| formula | symmetry | theory | bulk elastic modulus [GPa] |
|---|---|---|---|
| Zr4CoCuAs2 | Pm | r2SCAN meta-GGA | 141 |
| MgHfNi2Bi2 | I-42d | r2SCAN meta-GGA | 99 |
| Y5CuTe4 | I4/m | r²SCAN+rVV10 | 62 |
| Hf3TiC2Se2 | P3m1 | r2SCAN meta-GGA | 167 |
| SrAl2As2 | P2/m | r2SCAN meta-GGA | 58 |
| CaPt5Ge2 | Immm | r2SCAN meta-GGA | 167 |
| CaV4O8 | Cm | r²SCAN+U | 65 |
| YCu4Ga6 | P-6m2 | r2SCAN meta-GGA | 103 |